Simulation summary

Within DFT-r2SCAN, orthorhombic ordered Cu₃In₀.₅Al₀.₅ [Pmm2] is found to have a zz component of the In electric-field-gradient tensor in its principal axis system of -0.79 ×10²¹ V/m², an EFG asymmetry parameter η at the In site of 0.65, an In quadrupolar coupling constant CQ (absolute value) of 14.8 MHz, a position of the highest-frequency peak in the indium NQR spectrum of 2.38 MHz, a zz component of the Al electric-field-gradient tensor in its principal axis system of 0.44 ×10²¹ V/m² and an EFG asymmetry parameter η at the Al site of 0.28.
monoclinic HfNb₃Mn₈ [Cm] was studied in DFT-r2SCAN, where its zz component of the Hf electric-field-gradient tensor in its principal axis system equals -5.98 ×10²¹ V/m², its EFG asymmetry parameter η at the Hf site equals 0.48, its Hf quadrupolar coupling constant CQ (absolute value) equals 487 MHz and its position of the highest-frequency peak in the hafnium NQR spectrum equals 102 MHz.
Within DFT-r2SCAN, tetragonal Ta₅VW₂ [I4/mmm] is found to have a zz component of the V electric-field-gradient tensor in its principal axis system of 1.22 ×10²¹ V/m², an EFG asymmetry parameter η at the V site of 0.05, a V quadrupolar coupling constant CQ (absolute value) of 1.54 MHz, a position of the highest-frequency peak in the vanadium NQR spectrum of 0.330 MHz, a zz component of the W electric-field-gradient tensor in its principal axis system of -3.61 ×10²¹ V/m² and an EFG asymmetry parameter η at the W site of 0.27.
Within DFT-r2SCAN, trigonal Sr₆RhPt [P-31c] is found to have a zz component of the Sr electric-field-gradient tensor in its principal axis system of -6.36 ×10²¹ V/m², an EFG asymmetry parameter η at the Sr site of 0.24, a Sr quadrupolar coupling constant CQ (absolute value) of 46.9 MHz, a position of the highest-frequency peak in the strontium NQR spectrum of 7.78 MHz, a zz component of the Rh electric-field-gradient tensor in its principal axis system of 0.40 ×10²¹ V/m² and an EFG asymmetry parameter η at the Rh site of 0.00.
tetragonal TiNbSi₂As₂ [P4mm] was studied in DFT-r2SCAN, where its zz component of the Ti electric-field-gradient tensor in its principal axis system equals -1.41 ×10²¹ V/m², its EFG asymmetry parameter η at the Ti site equals 0.00, its Ti quadrupolar coupling constant CQ (absolute value) equals 8.45 MHz, its position of the highest-frequency peak in the titanium NQR spectrum equals 1.81 MHz, its zz component of the Nb electric-field-gradient tensor in its principal axis system equals -3.19 ×10²¹ V/m² and its EFG asymmetry parameter η at the Nb site equals 0.00.
Within DFT-r2SCAN, CsRhS2 [R-3m] is found to have a zz component of the Cs electric-field-gradient tensor in its principal axis system of -19.5 ×10²¹ V/m², an EFG asymmetry parameter η at the Cs site of 0.00, a Cs quadrupolar coupling constant CQ (absolute value) of 1.62 MHz, a position of the highest-frequency peak in the cesium NQR spectrum of 0.347 MHz, a zz component of the Rh electric-field-gradient tensor in its principal axis system of 0.64 ×10²¹ V/m² and an EFG asymmetry parameter η at the Rh site of 0.00.
monoclinic Na₂ZnSi₂O₆ [C2/c] was studied in DFT-r2SCAN, where its zz component of the Na electric-field-gradient tensor in its principal axis system equals 1.73 ×10²¹ V/m², its EFG asymmetry parameter η at the Na site equals 0.82, its Na quadrupolar coupling constant CQ (absolute value) equals 4.34 MHz, its position of the highest-frequency peak in the sodium NQR spectrum equals 2.40 MHz, its zz component of the Zn electric-field-gradient tensor in its principal axis system equals 4.21 ×10²¹ V/m² and its EFG asymmetry parameter η at the Zn site equals 0.32.
orthorhombic Sr₂AgO₃ [Immm] was studied in DFT-r2SCAN, where its zz component of the Ag electric-field-gradient tensor in its principal axis system equals 17.1 ×10²¹ V/m², its EFG asymmetry parameter η at the Ag site equals 0.05, its zz component of the Sr electric-field-gradient tensor in its principal axis system equals -3.25 ×10²¹ V/m², its EFG asymmetry parameter η at the Sr site equals 0.42, its Sr quadrupolar coupling constant CQ (absolute value) equals 23.9 MHz and its position of the highest-frequency peak in the strontium NQR spectrum equals 3.93 MHz.
Within r2SCAN+rVV10, C18H48GeSi3Sn [R3] is found to have a zz component of the Sn electric-field-gradient tensor in its principal axis system of 5.69 ×10²¹ V/m², an EFG asymmetry parameter η at the Sn site of 0.00, a zz component of the Ge electric-field-gradient tensor in its principal axis system of 4.41 ×10²¹ V/m², an EFG asymmetry parameter η at the Ge site of 0.00, a Ge quadrupolar coupling constant CQ (absolute value) of 20.9 MHz and a position of the highest-frequency peak in the germanium NQR spectrum of 3.48 MHz.
tetragonal BaNiRhSb₂ [I-4m2] was studied in DFT-r2SCAN, where its zz component of the Ba electric-field-gradient tensor in its principal axis system equals -4.26 ×10²¹ V/m², its EFG asymmetry parameter η at the Ba site equals 0.00, its Ba quadrupolar coupling constant CQ (absolute value) equals 24.3 MHz, its position of the highest-frequency peak in the barium NQR spectrum equals 12.1 MHz, its zz component of the Ni electric-field-gradient tensor in its principal axis system equals 0.39 ×10²¹ V/m² and its EFG asymmetry parameter η at the Ni site equals 0.00.
Zn3BeSe4 [I-42m] was studied in DFT-r2SCAN, where its zz component of the Be electric-field-gradient tensor in its principal axis system equals 0.00 ×10²¹ V/m², its zz component of the Se electric-field-gradient tensor in its principal axis system equals 0.98 ×10²¹ V/m² and its EFG asymmetry parameter η at the Se site equals 0.24.
Within DFT-r2SCAN, monoclinic RuAsTe [P2₁/c] is found to have a zz component of the Ru electric-field-gradient tensor in its principal axis system of 5.28 ×10²¹ V/m², an EFG asymmetry parameter η at the Ru site of 0.84, a Ru quadrupolar coupling constant CQ (absolute value) of 58.8 MHz, a position of the highest-frequency peak in the ruthenium NQR spectrum of 16.0 MHz, a zz component of the As electric-field-gradient tensor in its principal axis system of -19.9 ×10²¹ V/m² and an EFG asymmetry parameter η at the As site of 0.77.
Within DFT-r2SCAN, tetragonal TiNbSi₂Sb₂ [P4mm] is found to have a zz component of the Ti electric-field-gradient tensor in its principal axis system of -2.13 ×10²¹ V/m², an EFG asymmetry parameter η at the Ti site of 0.00, a Ti quadrupolar coupling constant CQ (absolute value) of 12.7 MHz, a position of the highest-frequency peak in the titanium NQR spectrum of 2.73 MHz, a zz component of the Nb electric-field-gradient tensor in its principal axis system of -4.90 ×10²¹ V/m² and an EFG asymmetry parameter η at the Nb site of 0.00.
Within DFT-r2SCAN, orthorhombic Ti₃B₃N [Cmcm] is found to have a zz component of the N electric-field-gradient tensor in its principal axis system of -2.45 ×10²¹ V/m², an EFG asymmetry parameter η at the N site of 0.25, a N quadrupolar coupling constant CQ (absolute value) of 1.21 MHz and a position of the highest-frequency peak in the nitrogen NQR spectrum of 0.986 MHz.
Within DFT-r2SCAN, orthorhombic DyAgZrS₄ [Imma] is found to have a zz component of the Ag electric-field-gradient tensor in its principal axis system of 0.51 ×10²¹ V/m², an EFG asymmetry parameter η at the Ag site of 0.32, a zz component of the Zr electric-field-gradient tensor in its principal axis system of -3.59 ×10²¹ V/m², an EFG asymmetry parameter η at the Zr site of 0.17, a Zr quadrupolar coupling constant CQ (absolute value) of 15.3 MHz and a position of the highest-frequency peak in the zirconium NQR spectrum of 4.56 MHz.
TlAgTcBr6 [P312] was studied in r2SCAN+rVV10, where its zz component of the Tl electric-field-gradient tensor in its principal axis system equals -2.07 ×10²¹ V/m², its EFG asymmetry parameter η at the Tl site equals 0.52, its zz component of the Ag electric-field-gradient tensor in its principal axis system equals 1.67 ×10²¹ V/m², its EFG asymmetry parameter η at the Ag site equals 0.07, its zz component of the Tc electric-field-gradient tensor in its principal axis system equals 0.22 ×10²¹ V/m² and its EFG asymmetry parameter η at the Tc site equals 0.44.